Calculated properties

Within r2SCAN on HSE06 geometries, a defect pair of a substitutional Al impurity and Co in an interstitial position in Si-I (charge 0, spin 1, about C3v symmetry, nucleus: Si with 3 Si at 2.35 Å, 1 Al at 2.47 Å and 1 Co at 2.70 Å, 2.7 Å from the atom with the most spin, mean of 3 alike) is found to have a ∫(ρ↑ − ρ↓) dV over the atom's Voronoi cell of 0.015 electrons.